Simulation summary

formula, symmetry, case, method, electronic DOS in a window of about ±0.2 eV centered on the Fermi energy [states/eV per atom], strain energy [meV/atom], τ_shear [GPa]
ZrTaMo4, Cmmm, +1.2% shear strain between [010] and [001], r²SCAN, 0.512, 0.652, 0.992